{"compound": "Cs3CuPdS4", "space_group": "Cmc21, orthorhombic", "system": "element: Cu", "method": "harmonic phonons in HSE06 (as a correction to r2SCAN's)", "lowest ω_opt(Γ) from HSE06 (< 0 if imaginary) [1/cm]": 18, "maximum HSE06 phonon frequency at Γ (no NAC) [1/cm]": 373, "lowest phonon frequency at cell-doubling wavevectors (HSE06, negative if imaginary) [1/cm]": 13, "largest imaginary phonon frequency (HSE06, given as negative, 0 if none) [1/cm]": 0, "upper limit of the phonon spectrum calculated with HSE06 [1/cm]": 377, "⟨ω_ph⟩ (HSE06) [1/cm]": 154}
{"compound": "La3NpO8", "space_group": "C2/c, monoclinic", "system": "element: Np", "method": "harmonic phonons in HSE06 (as a correction to r2SCAN's)", "lowest ω_opt(Γ) from HSE06 (< 0 if imaginary) [1/cm]": 45, "maximum HSE06 phonon frequency at Γ (no NAC) [1/cm]": 783, "lowest phonon frequency at cell-doubling wavevectors (HSE06, negative if imaginary) [1/cm]": 13, "largest imaginary phonon frequency (HSE06, given as negative, 0 if none) [1/cm]": 0, "upper limit of the phonon spectrum calculated with HSE06 [1/cm]": 784, "⟨ω_ph⟩ (HSE06) [1/cm]": 290}